Calculated properties

rhombohedral H6PdPt (R-3, rhombohedral), +0.8% (10-10) biaxial strain by HSE06 hybrid DFT (remark: without LO-TO splitting) -> highest zone-center phonon frequency 2119 cm-1
orthorhombic AuCsCuTe2 (Cmme, orthorhombic) by mTASK -> density of states within about 0.2 eV of the Fermi level 0.431 states/eV per atom